Simulation summary

Cs2AgVSe4 (No. 70); r2SCAN+rVV10; density 4.70 g/cm^3; energy relative to competing phases 13 meV/atom; cohesion energy 3.59 eV atom⁻¹
Zn4In8Se15S (P1); DFT (r2SCAN); density 5.21 g/cm^3; energy relative to competing phases 2 meV/atom; cohesion energy 3.12 eV atom⁻¹
Rb2PbW3O12 (R32); DFT (r2SCAN); density 6.52 g/cm^3; energy relative to competing phases 20 meV/atom; cohesion energy 5.60 eV atom⁻¹
AgCr2F7 (No. 2); DFT (r2SCAN); density 4.06 g/cm^3; energy relative to competing phases 40 meV/atom; cohesion energy 4.29 eV atom⁻¹
L11 PtCu; DFT (r2SCAN); density 15.79 g/cm^3; energy relative to competing phases -25 meV/atom; cohesion energy 4.96 eV atom⁻¹; density of states at the Fermi level 0.38 per eV per atom; vs experiment: PtCu (hongshiite, R-3m): density = 15.63 g/cm³
RbNa2In(PO4)2 (P-3); r2SCAN+rVV10; density 3.99 g/cm^3; energy relative to competing phases -5 meV/atom; cohesion energy 4.95 eV atom⁻¹
Mg5SnV12O36 (No. 12); DFT (r2SCAN); density 3.88 g/cm^3; energy relative to competing phases 38 meV/atom; cohesion energy 5.74 eV atom⁻¹
CsMgAlS3 (No. 20), spin polarization neglected; r2SCAN+rVV10; density 2.79 g/cm^3; cohesion energy 4.05 eV atom⁻¹